At the r2SCAN+rVV10 level, the removal of one surface atom as TaCl(g) on Cl-covered cubic TaN(100) at a coverage of 15.6 Cl atoms/nm², starting from the clean surface (surface area of 0.77 nm² per cell) (remark: not checked against measurements; a rebuilt layer, which a real surface needn't reach; an upper bound; r2SCAN+rVV10's magnetism here may be an artefact; the slab may be too thin; the starting surface has a lower form) shows a ΔE_removal at the most favorable site found, with any ligands drawn from the surface of 8.01 eV.
At the RPBE//r2SCAN+rVV10 level, the removal of one surface atom as SiF4(g) on β-Si3N4(0001) with 6.0 F and 6.0 NH per nm², after replacing 1.3 N per nm² by 3 F each (1.50 nm² cell) (remark: not checked against measurements; a rebuilt layer, which a real surface needn't reach; an upper bound) shows a ΔE_removal at the most favorable site found, with any ligands drawn from the surface of 2.51 eV.
At the r2SCAN+rVV10 level, the removal of one surface atom as ZnCl2(g) on hydroxylated wurtzite ZnO(0001), with 5.6 bridging OH per nm², after adsorbing 7.4 HCl per nm² (1.08 nm² cell) (remark: not checked against measurements; a rebuilt layer, which a real surface needn't reach; an upper bound; the polar slab has an unscreened field) shows a ΔE_removal at the most favorable site found, with any ligands drawn from the surface of 2.61 eV.
According to RPBE//r2SCAN+rVV10, the removal of one surface atom as SiCl4(g) on rearranged form of α-cristobalite SiO2(101) with NH2, after replacing 3.7 NH2 per nm² by Cl (surface area of 1.63 nm² per cell) (remark: not checked against measurements; an upper bound; the surface is metastable, as it has a lower form) has a ΔE_removal at the most favorable site found, with any ligands drawn from the surface of 11.29 eV.
At the rev-vdW-DF2//r2SCAN+rVV10 level, the removal of one surface atom as ZrCl4(g) on initially clean monoclinic ZrO₂(-111) with 10.5 HCl per nm² adsorbed (surface area of 1.33 nm² per cell) (remark: not checked against measurements; a rebuilt layer, which a real surface needn't reach; an upper bound) shows a ΔE_removal at the most favorable site found, with any ligands drawn from the surface of 2.31 eV.
At the HSE06//r2SCAN+rVV10 level, the removal of one surface atom as H2O(g) on hydroxylated α-Al₂O₃(0001) (15.3 nm⁻² bridging OH) with 4.4 nm⁻² adsorbed HCl (surface area of 1.37 nm² per cell) (remark: not checked against measurements; an upper bound) shows a ΔE_removal at the most favorable site found, with any ligands drawn from the surface of 1.02 eV.
According to RPBE//r2SCAN+rVV10, the removal of one surface atom as MoF4(g) on Mo(100) slab, initially bare, with F surface coverage of 15.2 atoms per square nanometre (surface area of 0.79 nm² per cell) (remark: not checked against measurements; an upper bound; r2SCAN+rVV10's magnetism here may be an artefact) has a ΔE_removal at the most favorable site found, with any ligands drawn from the surface of 1.98 eV.
At the RPBE//r2SCAN+rVV10 level, the removal of one surface atom as AlF3(g) on NiAl(110) surface carrying 26.0 adsorbed fluorine atoms per nm², with no adsorbates beforehand (surface area of 0.92 nm² per cell) (remark: not checked against measurements; a rebuilt layer, which a real surface needn't reach; an upper bound) shows a ΔE_removal at the most favorable site found, with any ligands drawn from the surface of 0.81 eV.
At the r2SCAN+rVV10 level, the removal of one surface atom as CoH(g) on initially bare CoSi2(111), ending in a Si-Co-Si trilayer, after adsorbing 16.4 H per nm² (surface area of 1.10 nm² per cell) (remark: not checked against measurements; an upper bound) shows a ΔE_removal at the most favorable site found, with any ligands drawn from the surface of 5.41 eV.
According to r2SCAN+rVV10, the removal of one surface atom as AlO(g) on initially bare Al(110), after adsorbing 4.4 O per nm² (0.90 nm² cell) (remark: not checked against measurements; a rebuilt layer, which a real surface needn't reach; an upper bound) has a ΔE_removal at the most favorable site found, with any ligands drawn from the surface of 6.34 eV.
At the rev-vdW-DF2//r2SCAN+rVV10 level, the removal of one surface atom as SiBr2(g) on Br adsorbed on clean Si(100)-p(2×2) with tilted dimers, 5.1 atoms/nm² (surface area of 1.18 nm² per cell) (remark: not checked against measurements; an upper bound) shows a ΔE_removal at the most favorable site found, with any ligands drawn from the surface of 4.78 eV.
At the rev-vdW-DF2//r2SCAN+rVV10 level, the removal of one surface atom as TaF5(g) on reorganized amorphous Ta₂O₅ surface with OH termination after HF adsorption to a coverage of 4.7 nm⁻² (surface area of 1.27 nm² per cell) (remark: not checked against measurements; a rebuilt layer, which a real surface needn't reach; an upper bound; one patch of a glass that a learned potential made) shows a ΔE_removal at the most favorable site found, with any ligands drawn from the surface of 4.25 eV.